At the r²SCAN+rVV10 level, the reaction [C2H5O]* + MoOCl4 → Cl* + [C2H5O]MoOCl3 at a full inhibitor layer of ethanol (bound by EtOH + OH* → C2H5O* + H2O; 3.4 per nm²), less one molecule per cell, on a-SiO₂ slab with 4.1 surface OH per nm² (1.45 nm² periodic slab model) (remark: one patch of a glass that a learned potential made; the slab has a lower form) shows a partial charge of the reacting Si atom at the transition state from Bader analysis of 3.31 e, a partial charge of the reacting O atom at the transition state from Bader analysis of -1.28 e, a partial charge of the reacting Mo atom at the transition state from Bader analysis of 2.49 e and a partial charge of the reacting Cl atom at the transition state from Bader analysis of -0.63 e.
According to r²SCAN+rVV10, the etch step (*N)2(*NH)SiF + HF(g) + HF(g) → (*N)2SiF2···*NH2 + HF(g) (HF adding across the Si-N back bond (to *NH), with a second HF as the proton's relay) on β-Si₃N₄(0001) with a mixed termination of 6.0 NH and 6.0 F per nm² (lateral cell size: 1.50 nm²) (remark: charges from the smooth valence density) has a net atomic charge of the reacting Si in the TS from Bader analysis of 3.14 e and a net atomic charge of the reacting N in the TS from Bader analysis of -1.84 e.